[DFT-r2SCAN] rhombohedral Ag6GeF12 in No. 148: vibrational free energy (50 K) = 37 meV/atom, vibrational free energy (100 K) = 32 meV/atom, vibrational free energy (200 K) = 11 meV/atom, vibrational free energy (298 K) = -20 meV/atom, vibrational free energy (600 K) = -156 meV/atom, vibrational free energy (1000 K) = -395 meV/atom
[DFT-r2SCAN] orthorhombic LaOSe in No. 64: vibrational free energy (50 K) = 37 meV/atom, vibrational free energy (100 K) = 33 meV/atom, vibrational free energy (200 K) = 15 meV/atom, vibrational free energy (298 K) = -14 meV/atom, vibrational free energy (600 K) = -142 meV/atom, vibrational free energy (1000 K) = -370 meV/atom
[DFT-r2SCAN] triclinic WPaLi2O6 in No. 2: vibrational free energy (50 K) = 61 meV/atom, vibrational free energy (100 K) = 60 meV/atom, vibrational free energy (200 K) = 50 meV/atom, vibrational free energy (298 K) = 33 meV/atom, vibrational free energy (600 K) = -57 meV/atom, vibrational free energy (1000 K) = -232 meV/atom
[r2SCAN+rVV10] TlGaI4 in P21/c: vibrational free energy (50 K) = 12 meV/atom, vibrational free energy (100 K) = -1 meV/atom, vibrational free energy (200 K) = -41 meV/atom, vibrational free energy (298 K) = -92 meV/atom, vibrational free energy (600 K) = -295 meV/atom, vibrational free energy (1000 K) = -625 meV/atom
[r2SCAN+rVV10] monoclinic BiZnSr2As in No. 11: vibrational free energy (50 K) = 19 meV/atom, vibrational free energy (100 K) = 12 meV/atom, vibrational free energy (200 K) = -17 meV/atom, vibrational free energy (298 K) = -58 meV/atom, vibrational free energy (600 K) = -226 meV/atom, vibrational free energy (1000 K) = -510 meV/atom
[r2SCAN+U] monoclinic VMgLa2O6 in No. 14: vibrational free energy (50 K) = 61 meV/atom, vibrational free energy (100 K) = 60 meV/atom, vibrational free energy (200 K) = 50 meV/atom, vibrational free energy (298 K) = 33 meV/atom, vibrational free energy (600 K) = -58 meV/atom, vibrational free energy (1000 K) = -234 meV/atom
[r2SCAN+U] tetragonal VNbBa2O6 in No. 139: vibrational free energy (50 K) = 58 meV/atom, vibrational free energy (100 K) = 56 meV/atom, vibrational free energy (200 K) = 46 meV/atom, vibrational free energy (298 K) = 28 meV/atom, vibrational free energy (600 K) = -67 meV/atom, vibrational free energy (1000 K) = -248 meV/atom
[r2SCAN+rVV10] Zn2P2S6 in R-3: vibrational free energy (50 K) = 47 meV/atom, vibrational free energy (100 K) = 44 meV/atom, vibrational free energy (200 K) = 29 meV/atom, vibrational free energy (298 K) = 5 meV/atom, vibrational free energy (600 K) = -109 meV/atom, vibrational free energy (1000 K) = -317 meV/atom
[DFT-r2SCAN] rhombohedral Ni3C in No. 167: vibrational free energy (50 K) = 56 meV/atom, vibrational free energy (100 K) = 54 meV/atom, vibrational free energy (200 K) = 42 meV/atom, vibrational free energy (298 K) = 22 meV/atom, vibrational free energy (600 K) = -79 meV/atom, vibrational free energy (1000 K) = -269 meV/atom
[r2SCAN+U] monoclinic VSr2O4 in No. 14: vibrational free energy (50 K) = 56 meV/atom, vibrational free energy (100 K) = 53 meV/atom, vibrational free energy (200 K) = 40 meV/atom, vibrational free energy (298 K) = 19 meV/atom, vibrational free energy (600 K) = -84 meV/atom, vibrational free energy (1000 K) = -278 meV/atom
[r2SCAN+U] LiVP2O7 in P21: vibrational free energy (50 K) = 96 meV/atom, vibrational free energy (100 K) = 95 meV/atom, vibrational free energy (200 K) = 89 meV/atom, vibrational free energy (298 K) = 77 meV/atom, vibrational free energy (600 K) = 10 meV/atom, vibrational free energy (1000 K) = -129 meV/atom
[r2SCAN+U] orthorhombic MnBaF5 in No. 19: vibrational free energy (50 K) = 47 meV/atom, vibrational free energy (100 K) = 44 meV/atom, vibrational free energy (200 K) = 29 meV/atom, vibrational free energy (298 K) = 5 meV/atom, vibrational free energy (600 K) = -108 meV/atom, vibrational free energy (1000 K) = -315 meV/atom
[r2SCAN+rVV10] rhombohedral Ba2NCl in No. 166: vibrational free energy (50 K) = 24 meV/atom, vibrational free energy (100 K) = 19 meV/atom, vibrational free energy (200 K) = -6 meV/atom, vibrational free energy (298 K) = -42 meV/atom, vibrational free energy (600 K) = -197 meV/atom, vibrational free energy (1000 K) = -461 meV/atom
[r2SCAN+rVV10] monoclinic ThCaK2Se4 in No. 10: vibrational free energy (50 K) = 23 meV/atom, vibrational free energy (100 K) = 18 meV/atom, vibrational free energy (200 K) = -7 meV/atom, vibrational free energy (298 K) = -42 meV/atom, vibrational free energy (600 K) = -195 meV/atom, vibrational free energy (1000 K) = -458 meV/atom
[DFT-r2SCAN] Sr(OH)I in Pnma: vibrational free energy (50 K) = 96 meV/atom, vibrational free energy (100 K) = 91 meV/atom, vibrational free energy (200 K) = 71 meV/atom, vibrational free energy (298 K) = 42 meV/atom, vibrational free energy (600 K) = -82 meV/atom, vibrational free energy (1000 K) = -300 meV/atom
[DFT-r2SCAN] tetragonal InCu2Y2 in No. 127: vibrational free energy (50 K) = 22 meV/atom, vibrational free energy (100 K) = 16 meV/atom, vibrational free energy (200 K) = -9 meV/atom, vibrational free energy (298 K) = -45 meV/atom, vibrational free energy (600 K) = -202 meV/atom, vibrational free energy (1000 K) = -469 meV/atom
[DFT-r2SCAN] huntite-type NdGa3B4O12: vibrational free energy (50 K) = 100 meV/atom, vibrational free energy (100 K) = 99 meV/atom, vibrational free energy (200 K) = 93 meV/atom, vibrational free energy (298 K) = 80 meV/atom, vibrational free energy (600 K) = 13 meV/atom, vibrational free energy (1000 K) = -126 meV/atom
[DFT-r2SCAN] Dy2Be2GeO7 in P-421m: vibrational free energy (50 K) = 83 meV/atom, vibrational free energy (100 K) = 82 meV/atom, vibrational free energy (200 K) = 74 meV/atom, vibrational free energy (298 K) = 60 meV/atom, vibrational free energy (600 K) = -14 meV/atom, vibrational free energy (1000 K) = -166 meV/atom
[DFT-r2SCAN] monoclinic ZrCu2TeSeS in No. 12: vibrational free energy (50 K) = 29 meV/atom, vibrational free energy (100 K) = 24 meV/atom, vibrational free energy (200 K) = 3 meV/atom, vibrational free energy (298 K) = -29 meV/atom, vibrational free energy (600 K) = -170 meV/atom, vibrational free energy (1000 K) = -416 meV/atom
[DFT-r2SCAN] Al5C3N in P63mc: vibrational free energy (50 K) = 90 meV/atom, vibrational free energy (100 K) = 90 meV/atom, vibrational free energy (200 K) = 86 meV/atom, vibrational free energy (298 K) = 76 meV/atom, vibrational free energy (600 K) = 16 meV/atom, vibrational free energy (1000 K) = -116 meV/atom
[r2SCAN+U+rVV10] VOCl in Pmmn: vibrational free energy (50 K) = 57 meV/atom, vibrational free energy (100 K) = 56 meV/atom, vibrational free energy (200 K) = 45 meV/atom, vibrational free energy (298 K) = 27 meV/atom, vibrational free energy (600 K) = -68 meV/atom, vibrational free energy (1000 K) = -251 meV/atom
[DFT-r2SCAN] Cu2BeGeSe4 in I-42m: vibrational free energy (50 K) = 34 meV/atom, vibrational free energy (100 K) = 30 meV/atom, vibrational free energy (200 K) = 12 meV/atom, vibrational free energy (298 K) = -18 meV/atom, vibrational free energy (600 K) = -149 meV/atom, vibrational free energy (1000 K) = -383 meV/atom
[DFT-r2SCAN] cubic In4GeS4 in No. 205: vibrational free energy (50 K) = 32 meV/atom, vibrational free energy (100 K) = 28 meV/atom, vibrational free energy (200 K) = 7 meV/atom, vibrational free energy (298 K) = -23 meV/atom, vibrational free energy (600 K) = -160 meV/atom, vibrational free energy (1000 K) = -401 meV/atom
[r2SCAN+rVV10] tetragonal LiOH in No. 129: vibrational free energy (50 K) = 147 meV/atom, vibrational free energy (100 K) = 146 meV/atom, vibrational free energy (200 K) = 141 meV/atom, vibrational free energy (298 K) = 129 meV/atom, vibrational free energy (600 K) = 64 meV/atom, vibrational free energy (1000 K) = -70 meV/atom
[r2SCAN+U] MnGa2O4 in Fd-3m: vibrational free energy (50 K) = 67 meV/atom, vibrational free energy (100 K) = 66 meV/atom, vibrational free energy (200 K) = 59 meV/atom, vibrational free energy (298 K) = 44 meV/atom, vibrational free energy (600 K) = -37 meV/atom, vibrational free energy (1000 K) = -200 meV/atom
[DFT-r2SCAN] K3ZnH5 in I4/mcm: vibrational free energy (50 K) = 94 meV/atom, vibrational free energy (100 K) = 91 meV/atom, vibrational free energy (200 K) = 77 meV/atom, vibrational free energy (298 K) = 57 meV/atom, vibrational free energy (600 K) = -37 meV/atom, vibrational free energy (1000 K) = -211 meV/atom
[r2SCAN+rVV10] rhombohedral TmTlSe2 in No. 166: vibrational free energy (50 K) = 17 meV/atom, vibrational free energy (100 K) = 9 meV/atom, vibrational free energy (200 K) = -22 meV/atom, vibrational free energy (298 K) = -64 meV/atom, vibrational free energy (600 K) = -239 meV/atom, vibrational free energy (1000 K) = -531 meV/atom
[DFT-r2SCAN] Li3CeSb2 in P-3m1: vibrational free energy (50 K) = 36 meV/atom, vibrational free energy (100 K) = 32 meV/atom, vibrational free energy (200 K) = 13 meV/atom, vibrational free energy (298 K) = -16 meV/atom, vibrational free energy (600 K) = -146 meV/atom, vibrational free energy (1000 K) = -377 meV/atom
[DFT-r2SCAN] NaTmGeO4 in Pnma: vibrational free energy (50 K) = 65 meV/atom, vibrational free energy (100 K) = 63 meV/atom, vibrational free energy (200 K) = 53 meV/atom, vibrational free energy (298 K) = 35 meV/atom, vibrational free energy (600 K) = -56 meV/atom, vibrational free energy (1000 K) = -231 meV/atom
[DFT-r2SCAN] monoclinic PdPrKO3 in No. 12: vibrational free energy (50 K) = 49 meV/atom, vibrational free energy (100 K) = 47 meV/atom, vibrational free energy (200 K) = 33 meV/atom, vibrational free energy (298 K) = 11 meV/atom, vibrational free energy (600 K) = -97 meV/atom, vibrational free energy (1000 K) = -297 meV/atom
[DFT-r2SCAN] monoclinic MgAgP2O7 in No. 5: vibrational free energy (50 K) = 89 meV/atom, vibrational free energy (100 K) = 88 meV/atom, vibrational free energy (200 K) = 80 meV/atom, vibrational free energy (298 K) = 65 meV/atom, vibrational free energy (600 K) = -11 meV/atom, vibrational free energy (1000 K) = -163 meV/atom
[DFT-r2SCAN] Ba2InO3F in P4/nmm: vibrational free energy (50 K) = 41 meV/atom, vibrational free energy (100 K) = 37 meV/atom, vibrational free energy (200 K) = 20 meV/atom, vibrational free energy (298 K) = -8 meV/atom, vibrational free energy (600 K) = -133 meV/atom, vibrational free energy (1000 K) = -356 meV/atom